With DFT-r2SCAN, we obtain for Mo on W's site next to interstitial H in 2H-WS2 (space group P63/mmc) (2H polytype, at the measured lattice, charge +1, Cs symmetry, local vibrational mode: the 4th highest of 5, mostly of atoms other than the defect's H, in a phonon gap) (remark: its lab check passed, but had no case like this) a vibrational frequency in the harmonic approximation of 209 cm⁻¹. Calculations on the etch step (*O)2SiF(OH) + HF(g) + NH3(g) → (*O)2SiF2 + H2O(g) + NH3(g) (HF replacing OH, with NH3 as the proton's relay) on hydroxylated α-quartz SiO₂(0001) (9.7 geminal silanols/nm²) (cell area 1.44 nm²) with rev-vdW-DF2//r²SCAN+rVV10 (remark: r2SCAN+rVV10 missed its lab check on barriers; a higher saddle may lie on the way; a proton is already shared or passed in the adsorbed state; the saddle covers only a later part of the step; the saddle may be that of another motion) yield an activation barrier relative to the adsorbed reactants of 0.83 eV. With rev-vdW-DF2, we obtain for the band of the Hf-N stretch of N bonded to two C and Hf (mixed with the skeletal bend at N bonded to two C and Hf; one mode per cell) at the reacting site after the step N-Hf(NH2)(NMe2)2* + NH3 → N-Hf(NH2)2(NMe2)* + HNMe2 (earlier: Hf(NMe2)4 binds at N-H and loses NMe2 as HNMe2, then NH3 replaces the grafted group's NMe2 with NH2, releasing HNMe2) on β-Si3N4(0001) with 6.0 NH2 and 6.0 NH per nm² (1.5 nm² cell) (remark: the product may have lower forms) a mean length of the bonds involved in the stretch of 2.074 Å. Calculations on Re on Hf's site in HfZrO4 (space group Cmmm) with DD-RSH-CAM yield a luminescence band width at 300 K for capture of an electron by the defect with charge +1 of 0.75 eV. Calculations on an O vacancy holding one H in amorphous In-Nb oxide (In:Nb = 5:1) (EF = EC, 6 sampled sites capable of trapping electrons) with DFT-HSE06 (remark: a learned potential made the glass; not checked against measurements; single trapped electrons weren't searched, and may be lower in hybrids) yield a percentage of sites whose stable charge state is +1 of 100 %. Calculations on a Cr interstitial defect in zinc-blende GaAs (+1 charge state with 5 unpaired e⁻) with DFT-r2SCAN yield an onsite force constant Φii of the chromium atom along any direction of 4.6 eV/Å². With DFT-r2SCAN, we obtain for interstitial Cu (Cuᵢ) diffusion in cubic CoSi₂ (cobalt silicide) (space group Fm-3m) a Bader charge of Cu in the lowest-energy configuration of -0.89 e. Calculations on a single adatom of Ti at a step of type A (square microfacet) on Cu(111) with transition-state theory on RPBE with r²SCAN+rVV10's prefactor (remark: the same calculation in r2SCAN+rVV10 missed its lab check on barriers; the adatom is metastable, as it's lower once it enters or rearranges the surface; only a scale, as the barrier is under 3 kT) yield a hop frequency per pathway on the terrace at 25 °C of 2.5e+11 s⁻¹, a hop frequency per pathway on the terrace at 100 °C of 3.5e+11 s⁻¹, a hop frequency per pathway on the terrace at 250 °C of 5.2e+11 s⁻¹ and a hop frequency per pathway on the terrace at 400 °C of 6.5e+11 s⁻¹. Calculations on a single In adatom on Si(111), with one F on each top Si atom with r²SCAN+rVV10 (remark: this method missed its lab check on barriers; may depend on the cell and k-mesh; an idealized termination) yield a hopping diffusion barrier E_hop along the lowest-barrier direction of 0.115 eV. Calculations on Al on Si's site near the interface of SiO2 on the polar faces of 4H-SiC (1.4 Å into the 4H-SiC from interface 2, the C face, (000-1), of 4H-SiC against SiO2, at a site bonded to 4 C) with DFT-HSE06 (remark: one site in one model) yield a total spin moment in charge state +1 of 0.00 Bohr magnetons, an Al–C bond length, the shortest bond of the Al atom, in charge state +1 of 1.912 Å and an IAO charge on the aluminum atom (q = +1) of 0.91 e. Calculations on the band of the antisymmetric C-H stretch of CH3 bonded to N (mixed with the C-H stretch of CH3 bonded to N; the 3rd highest in wavenumber of 3 such; 2 modes per cell) at the reacting site after the step Hf(NMe2)4 → Hf(NMe2)3* + NMe2* on bare AlN(10-10) (0.9 nm² surface cell) with r²SCAN+rVV10 (remark: the product may have lower forms) yield a mean length of the bonds involved in the stretch of 1.103 Å, a longitudinal Cartesian force constant between the bonded atoms of 26.8 eV/Å² and a portion of the band attributable to the stated motion of 75 %. Calculations on diffusion of the pair of substitutional Al and a vacancy on Si sites along the (114)[1-10] symmetric tilt grain boundary in C11b WSi2 with DFT-PBEsol (remark: not checked against measurements) yield a migration barrier Em, [1-10] direction of 1.88 eV, a migration barrier Em, [22-1] direction of 3.08 eV, a minimum migration barrier over directions, relative to the bulk value of 1.21 eV and a migration barrier in the easiest direction minus the bulk's, plus the segregation energy of -0.88 eV. With DFT-r2SCAN, we obtain for In on Zn's site next to interstitial H in wurtzite ZnO (space group P63mc) (net spin 1 μB at charge +1 and 0 μB at charge 0, in a metastable form at charge +1) (remark: one charge is never the lowest (negative U); the pair isn't bound at some charges; such energies were too low in their lab check) a vertical emission energy for recombination of a conduction band electron with the defect in charge state +1 of 0.11 eV and an E_abs for hole photoemission to the valence band from q = +1 (vertical) of 1.15 eV. With r²SCAN ΔSCF on r²SCAN+rVV10 geometries, we obtain for a surface Hf atom (bonded to 5 O and F, and to O of the adsorbate; 3.4 Å below the adsorbate-free surface's top heavy atom) beside intact adsorbed MoO2Cl2 on amorphous HfO2 with 6.7 F per nm² (coverage 0.84 per nm²) (remark: its lab check passed, but had no case like this; one small patch, and a learned potential made the glass; the surface is metastable, as it has a lower form; at best metastable, as a reacted form is lower; less sure for a transition metal in a compound) a Hf 4f7/2 chemical shift referenced to the substrate's own Hf 4f7/2 line of 0.50 eV, an initial-state part of BE(Hf 4f7/2) − BE(substrate Hf 4f7/2) of 0.46 eV and a Hf 4f7/2 core-level shift from the substrate line (final-state part only) of 0.04 eV. Calculations on an N vacancy in the near-interface region of Si₃N₄ on polar-face Al₀.₂₅Ga₀.₇₅N (1.5 Å into the a-Si₃N₄ layer from interface 1 with the (0001) metal face of Al₀.₂₅Ga₀.₇₅N, bonded to 1 Ga and 2 Si) with TASK (remark: one site in one model; shallow levels aren't counted; the defect moves or rebonds away from this site) yield a charge state with minimum formation energy at the Al₀.₂₅Ga₀.₇₅N VBM of 1 e and a q (EF at Al₀.₂₅Ga₀.₇₅N CBM) of -1 e. Calculations on an O atom (bonded to 2 In and 2 Zn; 3.32 Å from the defect) at interstitial H (charge +1; as a hydroxyl; nearest metals Zn at 2.5 Å, In at 2.7 Å, Zn at 2.7 Å, In at 2.8 Å and In at 3.5 Å) in amorphous multicomponent oxide with In, Ga and Zn cations in a mole ratio of 2:1:2 with DFT-r2SCAN (remark: such values missed their lab check; a learned potential made the glass; includes a lasting rearrangement of the glass) yield a ¹⁷O quadrupole coupling C_Q (eQV_zz/h) of 1.20 MHz and a ηQ of 0.83.